Computed values

crystal & symmetry & method & result \\
\hline
orthorhombic PtPd₂Ni₂ & Immm, No. 71 & DFT (r2SCAN) & interband ε2 (3 eV) 12; interband ε2 (5 eV) 5.1 \\
Hg2In2ZrCl6 & C2/m & r²SCAN+rVV10 & volume 29 Å³ per atom \\
monoclinic Ni₃Sr₈N₈ & C2/m, No. 12 & DFT (r2SCAN) & electron mass (along b) 2.2 m_e; electron mass (at 13° from [10−1]) 31 m_e; electron mass (at 33° from the normal to the ab plane) 42 m_e \\
tetragonal CuLa₈Ge₅ & I4̄, No. 82 & DFT (r2SCAN) & electrons per atom (filled shells, La 5d) 2.1; band centre from the Fermi level (filled shells, La 5d) -1.73 eV; electrons per atom (filled shells, La 4f) 0.1; band centre from the Fermi level (filled shells, La 4f) -1.20 eV; electrons per atom (filled shells, Cu 3d) 9.7; band centre from the Fermi level (filled shells, Cu 3d) -3.10 eV \\